First-principles data

GFN1-xTB (tight binding) predicts that Ge₇Si₃ (space group R3m, rhombohedral) has a lowest optical phonon at the zone centre (negative if imaginary) of 42.70 cm⁻¹.
r²SCAN gives HfZrWC (space group P6̄m2, hexagonal) (-1% uniaxial strain along [0001]) a density of states within about 0.2 eV of the Fermi level of 0.792 states/eV per atom, an energy relative to the unstrained cell of 1.316 meV/atom and a uniaxial stress, positive in tension of -2.534 GPa.